DFT results

[r2SCAN + defect scattering theory] CoSi2 [Fm-3m], off-center Nb on Co's site (remark: not checked against measurements): residual resistivity increase per at.% of defects, dilute limit = 19.3 μΩ cm per at.%
[LAK + defect scattering theory] AlRh [Pm-3m], Cl incorporated on the Rh sublattice (remark: not checked against measurements): residual resistivity increase per at.% of defects, dilute limit = 48.5 μΩ cm per at.%
[RPBE + defect scattering theory] nickel monosilicide [Pnma], off-center C on the Ni site (remark: not checked against measurements): direction-averaged residual resistivity per atomic percent in the dilute limit = 29.7 μΩ cm per at.%
[r2SCAN + defect scattering theory] rhodium silicide [Pnma], W_Rh defect (remark: not checked against measurements; only the initial slope, as a whole at.% may add far less): direction-averaged residual resistivity per atomic percent in the dilute limit = 263 μΩ cm per at.%, a-axis residual resistivity per atomic percent in the dilute limit = 604 μΩ cm per at.%, dρ_0,b/dc (c → 0) = 50.1 μΩ cm per at.%, out-of-plane (c-axis) residual resistivity per at.%, dilute limit = 134 μΩ cm per at.%
[RPBE + defect scattering theory] dinickel silicide [Pnma], Cu_Ni defect, the 4c Ni site whose nearest neighbor is Si at 2.29 Å (remark: not checked against measurements): direction-averaged residual resistivity per atomic percent in the dilute limit = 3.12 μΩ cm per at.%
[RPBE + defect scattering theory] tungsten [Im3̄m], Rh_W defect: residual resistivity increase per at.% of defects, dilute limit = 9.59 μΩ cm per at.%
[RPBE + defect scattering theory] molybdenum disilicide [I4/mmm], Clᵢ defect (remark: not checked against measurements; only the initial slope, as a whole at.% may add far less; may not be converged with the cell's size): direction-averaged residual resistivity per atomic percent in the dilute limit = 65.6 μΩ cm per at.%
[RPBE + defect scattering theory] Al3Zr [I4/mmm], Al on Zr's site, D023 structure (remark: not checked against measurements): direction-averaged residual resistivity per atomic percent in the dilute limit = 35.6 μΩ cm per at.%
[LAK + defect scattering theory] titanium disilicide [Fddd], W_Si defect, with a the shortest axis and c the longest (remark: not checked against measurements): direction-averaged residual resistivity per atomic percent in the dilute limit = 25.5 μΩ cm per at.%
[r2SCAN + defect scattering theory] Al₃Ni [Pnma], Ni_Al defect, the 4c Al site (remark: not checked against measurements): direction-averaged residual resistivity per atomic percent in the dilute limit = 21.8 μΩ cm per at.%, a-axis residual resistivity per atomic percent in the dilute limit = 23.1 μΩ cm per at.%, dρ_0,b/dc (c → 0) = 17.5 μΩ cm per at.%, out-of-plane (c-axis) residual resistivity per at.%, dilute limit = 24.7 μΩ cm per at.%
[RPBE + defect scattering theory] rhodium metal [Fm3̄m], Ag_Rh defect: residual resistivity increase per at.% of defects, dilute limit = 2.25 μΩ cm per at.%
[PBEsol + defect scattering theory] NiAl [Pm-3m], interstitial P (remark: not checked against measurements; may depend on the cell's size): residual resistivity increase per at.% of defects, dilute limit = 13.3 μΩ cm per at.%